First-principles data

According to r²SCAN+rVV10, an N atom (in Cl4H5HfN3Ta; bonded to 2 H and Hf; accepting an H bond from N) of the adsorbed product of the step Hf-N-H* + TaCl5 → Hf-N-TaCl4* + HCl (earlier: HfCl4 binds at N-H and loses Cl as HCl, then NH3 replaces the grafted group's Cl with NH2, releasing HCl (three times)) on β-Si3N4(0001) with 6.0 NH2 and 6.0 NH per nm² (coverage 0.67 per nm²) (remark: the product may have lower forms) has a bond length N-H of 1.02 Å, a bond length N-Hf of 2.13 Å, a hydrogen-bond length from H to its acceptor (accepted from N) of 2.17 Å and a height above the adsorbate-free surface's top heavy atom of 1.2 Å.

According to r²SCAN+rVV10, an N atom (in a molecule with no bond to the surface; bonded to 2 H and C; accepting an H bond from O, donating an H bond to O) of intact adsorbed aniline on α-cristobalite SiO2(101) surface with 4.9 single silanol groups per nm² (surface coverage 0.61 nm⁻²) has a bond length N-H of 1.01 Å, a bond length N-C of 1.40 Å, a hydrogen-bond length from H to its acceptor (accepted from O) of 1.89 Å, a hydrogen-bond length from H to its acceptor (donated to O) of 2.09 Å and a height above the adsorbate-free surface's top heavy atom of 1.7 Å.